First-principles data

compound, case, method, result
gaseous Zn(Me-amd)2, "name: bis(N,N'-dimethylacetamidinato)zinc", ωB97X-D3(BJ), Zn-N distance (center to ligand) 2.046 Å; smallest N-Zn-N angle 66 degrees; largest N-Zn-N angle 135 degrees
gaseous Zn(NCO), name: (isocyanato)zinc, ωB97X-D3(BJ), Zn-N distance 1.857 Å